When P substituting for O (next to 2 Hf and 1 Nb) in HfNbO4 in P-421m (1 in 16) is calculated with DFT (r2SCAN) (remark: doubtful), the substitution energy is 6.3 eV. We ran DFT (r2SCAN) on Ti3FeIr2 (101) in #123 (5.6-Å-thick slab) and found that its nearest-neighbor distance averaged over all atoms is 2.442 Å, its film thickness (nucleus to nucleus) is 4.648 Å and its closest atom–atom distance is 2.269 Å. We ran HSE12s on ZrGa2Al3 (001) in #15 (3.9-Å-thick slab) (remark: doubtful: it includes the strain energy of another functional's geometry) and found that its surface energy σ is 1.1 J/m^2. When Hf3TiIn (001) in #63 (8.7-Å-thick slab) is calculated with GAM, the work function φ is 3.8 eV. When VNb2TaO8 (010) in #44 (3.4-Å-thick slab) is calculated with DFT (r2SCAN) (remark: not the ground state), the net magnetization is 0.2 Bohr magnetons per atom. When substitutional Al on the Zn site (Al_Zn) (14-fold site) in PdNiZn5 in #123 (1 in every 20 substituted) is calculated with DFT (LDA), the density of states within about 0.4 eV of the Fermi energy is 0.362 states/eV per atom. We ran DFT (r2SCAN) on SrInClBr2 (010) in #11 (7.1-Å-thick slab) and found that its ionization energy is 5.7 eV. When MgCd3B8 in #191 is calculated with LAK (remark: doubtful: it includes the strain energy of another functional's geometry), the mixing enthalpy with respect to P6/mmm MgB2 and P6/mmm CdB2 is 23.19 meV atom⁻¹. We ran HISS on In3Ga2P2As3 (010) in #8 (6.2-Å-thick slab) (remark: doubtful: it includes the strain energy of another functional's geometry) and found that its surface energy σ is 0.7 J/m^2. When substitutional Pd on the Si site (Pd_Si) in Ti3C2Si in #194 (1 in every 8 substituted) is calculated with DFT-PBEsol, the density of states within about 0.4 eV of the Fermi energy is 0.344 states/eV per atom. When a neutral Ni antisite on the Pt site (Ni_Pt) in FePtPd3Ni3 in #115 (vs. pure elements, 32 atoms/cell) is calculated with MACE-MPA-0 (machine-learned potential), the formation energy E_f is 0.3 eV. We ran MACE-MPA-0 (machine-learned potential) on a neutral Rh vacancy (V_Rh) (6-fold site) in Ba3Rh7B2 in #12 (vs. pure elements, 36 atoms/cell) and found that its formation energy E_f is 1.2 eV. When Ti3Ge2 in #127 is calculated with DFT (r2SCAN), the mean atomic volume is 16 Å³/atom. We ran DD-r2SCANH on substitutional S on the O site (S_O) (site 1 of 4) in Sr2GeO4 in #14 (1 in every 16 substituted) and found that its calculated width of the largest electronic gap close to E_F is 6.488 eV and its calculated highest occupied to lowest unoccupied eigenvalue gap is 6.488 eV. We ran r2SCAN+rVV10 on a 2D sheet of CoTeI in #11 (1 ML) and found that its conduction band minimum below the vacuum level is 4.2 eV. When MoMn2Al (110) in #123 (8.3-Å-thick slab) is calculated with DFT (r2SCAN) (remark: doubtful), the surface energy σ is 1.9 J/m^2.